DFT results

Within ωB97M-V//r2SCAN+rVV10, MoF6 adsorbed on bare monoclinic HfO2(-111) (coverage 0.76 per nm², reacted: split into MoF5 (on Hf and O) and F (on Hf), 1 Mo-F bond opened) (remark: not checked against measurements; other products may be lower) is found to have a reactive adsorption energy from the gas (negative if exothermic) of -3.44 eV. Within ωB97M-V//ωB97X-D3(BJ), gaseous SiF4(PMe3) (name: tetrafluoro(trimethylphosphine)silicon) (remark: not checked against measurements; the ion is at best metastable; a dipole-bound anion wouldn't show in this basis) is found to have an adiabatic electron affinity (anion is a weakly bound complex of fragments) of -0.28 eV. The etch step (*O)3Si(OH) + H2O(g) → (*O)2Si(OH)2 + *OH (H2O breaking the Si-O back bond) on hydroxylated α-cristobalite SiO2(101) with 4.9 single silanols per nm² (cell area 1.63 nm²) was studied in rev-vdW-DF2//r2SCAN+rVV10 (remark: r2SCAN+rVV10 missed its lab check on barriers), where its Ea from the adsorbed state equals 1.63 eV, its transition-state energy vs. reactants at infinite separation equals 0.95 eV and its reverse activation barrier, Ea,rev equals 0.52 eV. the H-transfer step from adsorbed NHN to the Ru(0001) surface, NHN* → N2* + H* was studied in harmonic transition-state theory on rev-vdW-DF2 (remark: this method missed its lab check on barriers), where its log10 of the forward rate constant in s⁻¹ at 200 °C equals 5.7, its log10 of the forward rate constant in s⁻¹ at 300 °C equals 7.1, its log10 of the forward rate constant in s⁻¹ at 400 °C equals 8.1 and its lg(k_rev/s⁻¹) at 300 °C, site-normalised, unit coverages equals -1.8. Within HSE06 hybrid DFT, a Mn interstitial (Mn_i) in α-Al2O3 (remark: a lower state may be missing; this method missed its lab check on levels) is found to have a zero-phonon line energy E_ZPL for capture of an electron by the defect with charge +4 of 7.23 eV, a reorganisation energy λ for electron capture by a centre of charge +4 of 1.10 eV, an average phonon energy for electron capture in charge state +4 of 93 meV, a lower bound on the HR factor for electron capture at charge +4 of 11.9, a classical NMP barrier (e⁻ capture, initial charge state +4) of 8.54 eV and a luminescence peak if a centre of charge +4 captures an electron radiatively of 6.13 eV. Within r2SCAN+rVV10, the reaction NH3 → NH2* + H* (dissociative adsorption) on bare Ir(111) surface (surface supercell of 1.02 nm²) (remark: this method missed its lab check on barriers) is found to have an Ea from the adsorbed state of 1.44 eV, a saddle-point energy relative to the separated reactants of 0.04 eV and a barrier for the reverse reaction of 1.04 eV. Within RPBE//rev-vdW-DF2, the reaction Si2H6* + Cl* → SiH3SiH2* + HCl* on Si-terminated MnP-type RhSi(011) (axes b < a < c) (remark: a lower minimum lies just before the saddle; further bonds break past the saddle) is found to have an activation energy relative to the separately adsorbed reactants of 1.23 eV. An H atom (of a hydroxyl; nearest O at 0.989 and 1.87 Å; its O has In at 2.11 Å (which has 5 O), In at 2.25 Å (5 O), In at 2.31 Å (6 O)) at interstitial H (charge +1; as a hydroxyl; nearest metals In at 2.5 Å, In at 2.6 Å, Ga at 2.6 Å, In at 2.6 Å and In at 2.7 Å) in amorphous InGaO_x (In/Ga = 2/1) was studied in r2SCAN meta-GGA (remark: such values missed their lab check, which had only other elements; a learned potential made the glass), where its C_Q(²H) equals 0.220 MHz and its EFG asymmetry parameter η equals 0.06. Within HSE06 hybrid DFT, Hf-site C (CHf) in ordered Hf0.5Zr0.5O2 (space group P-1, No. 2) (chemically ordered alloy) (remark: a charge may not be stable; the host's gap may be too narrow) is found to have a (−/0) thermodynamic transition level above the valence band edge of 4.72 eV, a (−/0) thermodynamic transition level below the conduction band edge of 0.73 eV, a (2−/−) thermodynamic transition level above the valence band edge of 4.75 eV and a (2−/−) thermodynamic transition level below the conduction band edge of 0.70 eV. The reaction Ru(tmm)(CO)3 → Ru(tmm)(CO)2* + CO (Ru(tmm)(CO)3 = tricarbonyl(trimethylenemethane)ruthenium) at a full inhibitor layer of aniline (bound by aniline + OH* → C6H6N* + H2O; 2.3 per nm²) on hydroxylated m-ZrO2(-111) slab carrying 4.5 bridging OH per nm² (supercell area of 1.33 nm²) was studied in optB88-vdW//r2SCAN+rVV10 (remark: not checked against measurements; other bonds change too), where its overall reaction energy, separated reactants to separated products equals 0.42 eV. Al vacancy in PtAl2 (space group Fm-3m) was studied in r2SCAN meta-GGA (remark: this method missed its lab check on diffusion in compounds), where its effective formation energy at 300 °C and exact stoichiometry equals 2.07 eV. Within r2SCAN-D4/SMD//B3LYP-D4 with no outer waters, the formation of [InF2(H2O)4]⁺ from [InF(H2O)5]²⁺ and F⁻ in water with loss of H2O (remark: the same calculation in ωB97M-V/SMD missed its lab check; the method's mean absolute error on like measurements is 8.8 log units; a structure keeps a stray imaginary mode) is found to have a log K for binding at 25 °C of 19.5. Within HSE06 + transition-state theory with a kT/h prefactor, the •Si≡Si3 defect near the Al2O3/Si(001) interface (0.9 Å into the Si from interface 1, the upper (001) face of Si against Al2O3, total charge 0, reaction: Si-H → bare Si + H in a nearby bond) (remark: one path at one site in one model; this method missed its lab check) is found to have a log10(kf/s⁻¹) with zero-point energy correction at 125 °C of -11.2 and a log10(kf/s⁻¹) with zero-point energy correction at 400 °C of -1.1. Within harmonic transition-state theory on RPBE//rev-vdW-DF2, the surface reaction Hf(HCl)NCl2_ads → HfNCl2_ads + HCl_ads at the Hf/N-terminated (100) surface of HfN (remark: freeing the products takes more than this barrier; a reactant or product has no intact minimum) is found to have a log10 of the forward rate constant in s⁻¹ at 200 °C of 12.5, a log10 of the forward rate constant in s⁻¹ at 300 °C of 12.5 and a log10 of the forward rate constant in s⁻¹ at 400 °C of 12.5. the gas-phase dissociative electron attachment e⁻ + CH2tBu → tBu⁻ + CH2 (parent molecule: neopentyl radical) was studied in CCSD(T)//ωB97X-D3(BJ) (remark: not checked against measurements), where its Eth (thermochemical, 0 K) equals 4.07 eV. Zr5InPb3 (space group P63/mcm) (r2SCAN structure) was studied in r2SCAN + SOC, where its average Fermi velocity equals 3.17 ×10⁵ m/s. the gas-phase dissociative ionization e⁻ + RuBr2(CO)2 → RuBr(CO)2⁺ + Br + 2 e⁻ was studied in r2SCAN-D4//ωB97X-D3(BJ) (remark: not checked against measurements), where its Eth (thermochemical, 0 K) equals 11.34 eV. Within HSE06 on r2SCAN geometries, an O atom (bonded to 1 In, 2 Ga and 1 Zn; 3.48 Å from the defect) at interstitial H (charge +1; as a hydroxyl; nearest metals Zn at 2.5 Å, In at 2.6 Å, Ga at 3.0 Å, In at 3.0 Å and In at 3.2 Å) in amorphous InGaZnO4 (remark: such values missed their lab check; a learned potential made the glass; includes a lasting rearrangement of the glass) is found to have a nuclear quadrupole coupling constant C_Q of ¹⁷O of 3.03 MHz. Within r2SCAN + SOC + Boltzmann transport with a constant mean free path, CsCl-type MgAu (relaxed using the r2SCAN functional) (remark: not checked against measurements) is found to have a transverse ordinary magnetoresistance Δρ/ρ0 (three-axis mean, B × mean free path = 100 T·nm) of 0.54 %, a transverse ordinary magnetoresistance Δρ/ρ0 (three-axis mean, B × mean free path = 1000 T·nm) of 19 %, an ordinary (orbital) longitudinal magnetoresistance averaged over three axes at a field–mean-free-path product of 100 T nm of 0.13 % and an ordinary (orbital) longitudinal magnetoresistance averaged over three axes at a field–mean-free-path product of 1000 T nm of 5.1 %. Within r2SCAN meta-GGA, a hydroxyl's O at interstitial H (charge -1; with two electrons trapped on metals) in amorphous GaZnO_x (Ga/Zn = 1/1) (remark: such values missed their lab check; a learned potential made the glass; some sites may ionize in a larger cell; most sites include a lasting rearrangement of the glass; most sites are probably less stable than at charge +1) is found to have a ¹⁷O NMR quadrupolar coupling magnitude abs(C_Q), averaged over 8 sites of 6.13 MHz, a ¹⁷O C_Q magnitude (min of 8 sites) of 4.49 MHz, an unsigned ¹⁷O QCC (C_Q), max. over 8 sites of 7.00 MHz and a SD (1σ) of abs(C_Q) for ¹⁷O over 8 sites of 0.97 MHz. the reaction HCl* → Cl* + H* on Al/Ni-terminated NiAl(110) precovered with 8.5 Cl per nm² (0.94 nm² cell) was studied in RPBE//rev-vdW-DF2 (remark: the barrier may be too high, as the path starts above the reactants' lowest state), where its forward activation barrier from the adsorbed reactant equals 1.67 eV, its Ea,rev (from separately adsorbed products) equals 0.80 eV, its apparent activation energy relative to the gas-phase reactant equals 1.71 eV and its ΔEa,app (covered − clean), with gas-phase reference states equals 1.40 eV. Within B2GP-PLYP-D3(BJ)//ωB97X-D3(BJ), the reaction (SiF3)2O(g) + e⁻ → SiF3O⁺(g) + SiF3(g) + 2e⁻ (parent molecule: hexafluorodisiloxane) (remark: not checked against measurements) is found to have an Eth (thermochemical, 0 K) of 19.05 eV. Within r2SCAN with a full core hole, an O atom (neighbours Ga at 1.82 Å (which has 4 O), Zn at 1.91 Å (4 O), In at 2.18 Å (6 O)) in amorphous In-Ga-Zn oxide (In:Ga:Zn = 2:1:1) (defect-free, quenched sample 3, 1 eV broadening, energy scale calibrated to ZnO's measured peak) (remark: such values missed their lab check; a learned potential made the glass) is found to have an O K-edge onset energy (σ = 0.25 Mb) of 531.88 eV, a center of gravity of the O K-edge absorption from 528 to 548 eV of 538.47 eV, an O K-edge NEXAFS peak position (1st of 3) of 535.3 eV, an O K-edge XAS peak position (peak 2 of 3) of 538.2 eV and an E_peak (O K-edge absorption, peak 3 of 3) of 546.5 eV. Within BEEF-vdW on rescaled rev-vdW-DF2 geometries, As substituting for one Si atom in the outermost atomic layer of Si-terminated PtSi(011) (b < a < c setting) (remark: the same calculation in rev-vdW-DF2 missed its lab check on pure metals) is found to have an energy change on replacing one silicon atom with arsenic drawn from gaseous AsH3 less 3/2 H2, the removed atom going to solid silicon of -1.04 eV and an energy of the impurity at this site relative to the same kind of site 5.1 Å deep (negative means more stable here) of -1.43 eV. gaseous W(OMe)4 (name: tetramethoxotungsten) was studied in ωB97X-D3(BJ), where its zero-point energy equals 4.608 eV. The As–O complex (As_Si–O_i) in 4H-SiC (space group P6_3mc, No. 186) (4H polytype, charge +1, on the Si site with 4 C at 1.88 to 1.89 Å and the C site with 4 Si at 1.88 to 1.90 Å, atom: As with 4 C at 1.89 to 1.93 Å, part of the defect) was studied in r2SCAN meta-GGA, where its net Bader charge on As in the ground state equals 1.34 e. Within transition-state theory on optB88-vdW//r2SCAN+rVV10, the reaction MoO2Br2 → MoO2Br* + Br* at a full inhibitor layer of (dimethylamino)trimethylsilane (bound by SiMe3(NMe2) → SiC5H14N* + ½ H2; 2.0 per nm²), less one molecule per cell, on bare Mo(110) surface (in-plane cell area 1.54 nm², pressure of the gas 10 Pa) (remark: not checked against measurements; an upper limit; with estimated vibrations) is found to have a log10 of the reactive uptake coefficient at 400 °C of 0.0. Within B3LYP-D4/C-PCM, the second transition state in the aqueous cleavage of the Si-Si bond of Si(OH)3-SiH3 (a cluster model of silicon) by HF2⁻ (3 further explicit waters, etchant at 1 mol/L, associative path; at this point: Si-Si breaks and H transfer) is found to have a distance between the central Si and the leaving Si of 3.398 Å and an imag. freq. (abs. value) of 74 cm^-1. Within ωB97M-V/SMD//B3LYP-D4 with 12 explicit outer waters plus a DLPNO-CCSD(T) correction found without them, the aqueous equilibrium [MoO3(O2)]²⁻ + H2O2 ⇌ [MoO2(O2)2]²⁻ + H2O (ligand, in any protonation state: peroxide) (remark: not checked against measurements, and ωB97M-V/SMD's mean absolute error on binding constants is 1.8 log units) is found to have a logarithm of the equilibrium constant (log_10 K) at 25 °C of 6.3. Within transition-state theory on optB88-vdW//r2SCAN+rVV10, MoO2Cl2 adsorbed on a full inhibitor layer of butylphosphonic acid (bound by BuPO3H2 → PC4H10O3* + ½ H2; 5.6 per nm²) on TiN(100) (clean surface) (supercell area of 1.78 nm²) (remark: not checked against measurements; with estimated vibrations) is found to have a log10 of the rate coefficient for molecular desorption in s⁻¹ at 250 °C of 12.3. Ti-site Ir (IrTi) in anatase TiO2 was studied in r2SCAN with HSE06 band edges (remark: spin-orbit coupling matters here, and is left out; less sure for a partly filled d or f shell; an unsure finite-size correction; the carriers may be the host's own; a charge may not be stable; the host's gap is unsure), where its (4+/5+) thermodynamic transition level above the valence band edge equals 0.33 eV and its (4+/5+) thermodynamic transition level below the conduction band edge equals 3.30 eV. Within DFT (PBEsol), PtPb4 intermetallic (space group P4/nbm, No. 125) (relaxed using the r2SCAN functional) is found to have an average Fermi velocity of 7.29 ×10⁵ m/s.